Q: What does r2SCAN+rVV10 give for a Mo atom (in Cl4Mo; bonded to 4 Cl, and to 3 Cu of the surface) of the adsorbed product of the step MoCl5 → MoCl4* + Cl* on bare Cu(111) (coverage 1.14 per nm²) (remark: the product may have lower forms)?
A: The shortest Mo-Cl bond distance is 2.43 Å, the longest Mo–Cl bond is 2.47 Å, the shortest Mo(adsorbate)–Cu(surface) bond length is 2.45 Å, the longest Mo–Cu(surf) bond length is 2.94 Å and the Δz above the uppermost heavy atom of the adsorbate-free surface is 2.2 Å.